DFT results

| Formula | Space group | Case | Method | Remark | Result |
|---|---|---|---|---|---|
| Ir2S3(010) slab | #60 | slab thickness = 9.0 Å | N12-SX | - | ionisation energy 5.59 eV |
| Ga7AlAs8 | #146 | Ti on the Ga site (site 3 of 3), on 1 of 14 sublattice sites | HSE06 | doubtful | calculated maximum bandgap in the neighbourhood of the Fermi energy 0.568 eV |
| Ta3TiV6Cu2 | #160 | - | r²SCAN | - | cell volume per atom 14.5 Å^3/atom |
| Na2AgSbBr6 | #146 | neutral Br monovacancy (site 1 of 2), cell size N_atoms = 40 | LDA | - | calculated E_LUMO − E_HOMO 0.500 eV |
| Sn2InSbSe5 | #4 | Tl on the Sn site (2-fold site), on 1 of 8 sublattice sites | r2SCAN+rVV10 | - | substitution energy E_sub 0.14 eV |
| Cd3HgSe2Te2 | #35 | Sb on the Te site, on 1 of 8 sublattice sites | MACE-MPA-0 (machine-learned potential) | - | substitution energy E_sub 1.06 eV |
| Hf3N2O3 | Cm | P substituting for N (site 1 of 4), 1 in 8 | PET-OMat-S+D3(BJ) (machine-learned potential) | - | substitution energy E_sub 4.05 eV |
| SiGe | #11 | - | PBEsol | - | a-axis lattice constant 6.786 Å; lattice constant b 3.922 Å; c 9.602 Å |